Compound; Symmetry; Theory; Enthalpy of formation [eV per atom]
GaSeCl; Pnnm, orthorhombic; rev-vdW-DF2; -0.90